Calculated properties

diamond cubic Si (Fd-3m), Cu on Si's site, charge -2, spin 1/2, about Cs symmetry, nucleus: Si with 4 Si at 2.34 to 2.36 Å, 5.81 Å from the atom with the most spin
functional: r2SCAN on HSE06 geometries
Voronoi spin population of the atom: 0.016 electrons

3C-SiC (F-43m), vacancy of C next to a vacancy of Si, 3C polytype, charge +1, spin 3/2, about C3v symmetry, nucleus: C with 3 Si at 1.84 to 1.85 Å, with the most spin, mean of 3 alike
functional: r2SCAN on HSE06 geometries
remark: a state with opposed spins is lower; not HSE06's ground state
Voronoi spin population of the atom: 0.763 electrons